Simulation summary

InGaZnO₄ in the amorphous state, O atom (neighbours Ga at 1.88 Å (which has 5 O), Zn at 2.10 Å (5 O), In at 2.14 Å (5 O), In at 2.35 Å (5 O); 2.62 Å from the defect) at an O vacancy (charge 0; the missing O was bonded to 3 In and 1 Zn; nearest metals Zn at 1.6 Å, In at 2.0 Å, In at 2.3 Å, In at 2.5 Å and Zn at 3.0 Å), 1 eV broadening, energy scale calibrated to ZnO's measured peak by LAK with a full core hole on r2SCAN geometries (remark: not checked against measurements; a learned potential made the glass) -> O K-edge absorption cross section at the 1st of 3 peaks 1.31 Mb, O K-edge XAS peak cross-section (peak 2 of 3) 0.48 Mb, peak absorption cross section σ_peak at the oxygen K edge (3rd peak out of 3) 0.47 Mb
a-InGaZnO (In:Ga:Zn = 5:1:3), O atom (neighbours Zn at 1.88 Å (which has 4 O), Zn at 1.91 Å (4 O), In at 2.07 Å (5 O); 3.73 Å from the defect) at an O vacancy (charge 0; the missing O was bonded to 3 In; nearest metals In at 2.0 Å, Zn at 2.2 Å, In at 2.4 Å, In at 2.5 Å and In at 2.9 Å), 1 eV broadening, energy scale calibrated to ZnO's measured peak by r2SCAN with half a core hole (remark: not checked against measurements; a learned potential made the glass; the structure isn't a minimum in HSE06; it may ionize in a larger cell) -> O K-edge absorption cross section at the 1st of 2 peaks 1.18 Mb, O K-edge XAS peak cross-section (peak 2 of 2) 0.84 Mb
amorphous In-Ga-Zn oxide (In:Ga:Zn = 3:1:2), O atom (neighbours Zn at 1.96 Å (which has 5 O), In at 2.05 Å (5 O), In at 2.07 Å (5 O)), defect-free, quenched sample 4, 1 eV broadening, energy scale calibrated to ZnO's measured peak by r2SCAN with a full core hole (remark: not checked against measurements; a learned potential made the glass) -> O K-edge absorption cross section at the 1st of 3 peaks 0.63 Mb, O K-edge XAS peak cross-section (peak 2 of 3) 0.85 Mb, peak absorption cross section σ_peak at the oxygen K edge (3rd peak out of 3) 0.63 Mb
amorphous InGaO_x (In/Ga = 3/1), O atom (neighbours Ga at 2.01 Å (which has 5 O), In at 2.18 Å (6 O), In at 2.18 Å (5 O), In at 2.19 Å (6 O); 3.07 Å from the defect) at an O vacancy (charge +2; the missing O was bonded to 3 In and 1 Ga; nearest metals Ga at 1.9 Å, In at 2.3 Å, In at 2.5 Å, In at 2.5 Å and In at 3.4 Å), 1 eV broadening, energy scale calibrated to ZnO's measured peak by r2SCAN with a full core hole (remark: not checked against measurements; a learned potential made the glass; includes a lasting rearrangement of the glass) -> O K-edge absorption cross section at the 1st of 3 peaks 1.27 Mb, O K-edge XAS peak cross-section (peak 2 of 3) 0.55 Mb, peak absorption cross section σ_peak at the oxygen K edge (3rd peak out of 3) 0.87 Mb
amorphous In-Ga-Zn oxide (In:Ga:Zn = 1:1:2), O atom (neighbours Ga at 1.82 Å (which has 4 O), Zn at 1.94 Å (4 O), In at 2.19 Å (5 O)), defect-free, quenched sample 3, rearranged to a lower form, 1 eV broadening, energy scale calibrated to ZnO's measured peak by r2SCAN with a full core hole (remark: not checked against measurements; a learned potential made the glass) -> cross-section at the top of the only O K-edge NEXAFS peak 1.21 Mb
amorphous InZnO_x (In/Zn = 1/3), O atom (neighbours Zn at 1.92 Å (which has 4 O), Zn at 2.04 Å (4 O), Zn at 2.06 Å (5 O), In at 2.20 Å (5 O)), defect-free, quenched sample 3, 1 eV broadening, energy scale calibrated to ZnO's measured peak by LAK with a full core hole on r2SCAN geometries (remark: not checked against measurements; a learned potential made the glass) -> O K-edge absorption cross section at the 1st of 3 peaks 1.10 Mb, O K-edge XAS peak cross-section (peak 2 of 3) 0.49 Mb, peak absorption cross section σ_peak at the oxygen K edge (3rd peak out of 3) 0.48 Mb
a-InGaZnO (In:Ga:Zn = 1:3:2), mean spectrum of 32 random O atoms, defect-free, 1 eV broadening, energy scale calibrated to ZnO's measured peak by r2SCAN with half a core hole (remark: not checked against measurements; a learned potential made the glass) -> cross-section at the top of the only O K-edge NEXAFS peak 0.98 Mb
amorphous In-Ga-Zn oxide (In:Ga:Zn = 4:1:1), O atom (neighbours Ga at 1.88 Å (which has 4 O), In at 2.10 Å (5 O), In at 2.11 Å (4 O); 2.62 Å from the defect) at an O vacancy (charge 0; the missing O was bonded to 4 In; nearest metals In at 1.7 Å, In at 1.9 Å, In at 2.4 Å, In at 2.7 Å and In at 3.5 Å), 1 eV broadening, energy scale calibrated to ZnO's measured peak by LAK with a full core hole on r2SCAN geometries (remark: not checked against measurements; a learned potential made the glass) -> O K-edge absorption cross section at the 1st of 2 peaks 1.01 Mb, O K-edge XAS peak cross-section (peak 2 of 2) 0.37 Mb
Ga₂O₃ in the amorphous state, O atom (neighbours Ga at 1.85 Å (which has 5 O), Ga at 1.94 Å (5 O), Ga at 2.00 Å (5 O)), defect-free, quenched sample 3, 1 eV broadening, energy scale calibrated to ZnO's measured peak by r2SCAN with a full core hole (remark: not checked against measurements; a learned potential made the glass) -> cross-section at the top of the only O K-edge NEXAFS peak 1.40 Mb
amorphous InZnO_x (In/Zn = 1/1), O atom (neighbours Zn at 1.90 Å (which has 4 O), Zn at 1.96 Å (4 O), In at 2.18 Å (5 O), In at 2.44 Å (6 O); 1.56 Å from the defect) at an O vacancy (charge +2; the missing O was bonded to 3 In and 2 Zn; nearest metals In at 2.0 Å, In at 2.4 Å, Zn at 2.5 Å, Zn at 2.7 Å and In at 2.7 Å), 1 eV broadening, energy scale calibrated to ZnO's measured peak by r2SCAN with half a core hole (remark: not checked against measurements; a learned potential made the glass) -> O K-edge absorption cross section at the 1st of 2 peaks 1.17 Mb, O K-edge XAS peak cross-section (peak 2 of 2) 1.02 Mb
amorphous InGaO_x (In/Ga = 1/1), O atom (neighbours Ga at 1.85 Å (which has 5 O), In at 2.07 Å (5 O), In at 2.09 Å (6 O)), defect-free, quenched sample 2, 1 eV broadening, energy scale calibrated to ZnO's measured peak by r2SCAN with half a core hole (remark: not checked against measurements; a learned potential made the glass) -> O K-edge absorption cross section at the 1st of 3 peaks 0.92 Mb, O K-edge XAS peak cross-section (peak 2 of 3) 0.93 Mb, peak absorption cross section σ_peak at the oxygen K edge (3rd peak out of 3) 0.54 Mb
a-InGaZnO (In:Ga:Zn = 3:1:1), O atom (neighbours Ga at 1.92 Å (which has 4 O), Zn at 1.99 Å (4 O), In at 2.15 Å (5 O), In at 2.48 Å (6 O); 2.55 Å from the defect) at an O vacancy (charge 0; the missing O was bonded to 2 In, 1 Ga and 1 Zn; nearest metals In at 1.4 Å, Ga at 1.7 Å, Zn at 2.5 Å, In at 2.5 Å and In at 3.7 Å), 1 eV broadening, energy scale calibrated to ZnO's measured peak by LAK with a full core hole on r2SCAN geometries (remark: not checked against measurements; a learned potential made the glass) -> O K-edge absorption cross section at the 1st of 3 peaks 1.16 Mb, O K-edge XAS peak cross-section (peak 2 of 3) 0.77 Mb, peak absorption cross section σ_peak at the oxygen K edge (3rd peak out of 3) 0.44 Mb
a-InGaZnO (In:Ga:Zn = 1:1:4), O atom (neighbours Zn at 1.92 Å (which has 4 O), Zn at 1.96 Å (4 O), Zn at 1.97 Å (4 O), Zn at 2.03 Å (4 O)), defect-free, quenched sample 4, 1 eV broadening, energy scale calibrated to ZnO's measured peak by LAK with a full core hole on r2SCAN geometries (remark: not checked against measurements; a learned potential made the glass) -> O K-edge absorption cross section at the 1st of 2 peaks 1.04 Mb, O K-edge XAS peak cross-section (peak 2 of 2) 1.04 Mb
amorphous In-Ga-Zn oxide (In:Ga:Zn = 10:1:1), O atom (neighbours Zn at 1.94 Å (which has 4 O), In at 2.03 Å (4 O), In at 2.03 Å (6 O)), defect-free, quenched sample 4, rearranged to a lower form, 1 eV broadening, energy scale calibrated to ZnO's measured peak by r2SCAN with a full core hole (remark: not checked against measurements; a learned potential made the glass) -> O K-edge absorption cross section at the 1st of 2 peaks 0.79 Mb, O K-edge XAS peak cross-section (peak 2 of 2) 0.96 Mb
a-InGaZnO (In:Ga:Zn = 5:1:6), O atom (neighbours Zn at 1.93 Å (which has 4 O), Zn at 1.94 Å (5 O), Zn at 1.94 Å (4 O), Zn at 2.10 Å (5 O)), defect-free, quenched sample 1, 1 eV broadening, energy scale calibrated to ZnO's measured peak by r2SCAN with half a core hole (remark: not checked against measurements; a learned potential made the glass) -> O K-edge absorption cross section at the 1st of 3 peaks 1.22 Mb, O K-edge XAS peak cross-section (peak 2 of 3) 1.37 Mb, peak absorption cross section σ_peak at the oxygen K edge (3rd peak out of 3) 0.62 Mb
amorphous In-Ga-Zn oxide (In:Ga:Zn = 2:1:1), mean spectrum of 8 random O atoms, defect-free, quenched sample 4, 1 eV broadening, energy scale calibrated to ZnO's measured peak by r2SCAN with a full core hole (remark: not checked against measurements; a learned potential made the glass) -> O K-edge absorption cross section at the 1st of 2 peaks 0.89 Mb, O K-edge XAS peak cross-section (peak 2 of 2) 0.73 Mb
a-InGaZnO (In:Ga:Zn = 1:2:1), mean spectrum of 8 random O atoms, defect-free, quenched sample 1, 1 eV broadening, energy scale calibrated to ZnO's measured peak by r2SCAN with a full core hole (remark: not checked against measurements; a learned potential made the glass) -> cross-section at the top of the only O K-edge NEXAFS peak 0.96 Mb
a-InGaZnO (In:Ga:Zn = 2:1:2), O atom (of a hydroxyl; neighbours In at 2.21 Å (which has 6 O), In at 2.32 Å (6 O), In at 2.34 Å (5 O); H at 0.993 Å; 0.99 Å from the defect) at interstitial H (charge +1; as a hydroxyl; nearest metals In at 2.5 Å, Ga at 2.7 Å, In at 2.7 Å, In at 2.9 Å and Ga at 2.9 Å), 1 eV broadening, energy scale calibrated to ZnO's measured peak by LAK with a full core hole on r2SCAN geometries (remark: not checked against measurements; a learned potential made the glass) -> O K-edge absorption cross section at the 1st of 2 peaks 1.04 Mb, O K-edge XAS peak cross-section (peak 2 of 2) 1.24 Mb
amorphous In2O3, O atom (neighbours In at 2.06 Å (which has 5 O), In at 2.26 Å (6 O), In at 2.33 Å (6 O), In at 2.37 Å (6 O)), defect-free, quenched sample 3, 1 eV broadening, energy scale calibrated to ZnO's measured peak by r2SCAN with half a core hole (remark: not checked against measurements; a learned potential made the glass) -> O K-edge absorption cross section at the 1st of 3 peaks 1.18 Mb, O K-edge XAS peak cross-section (peak 2 of 3) 1.01 Mb, peak absorption cross section σ_peak at the oxygen K edge (3rd peak out of 3) 0.41 Mb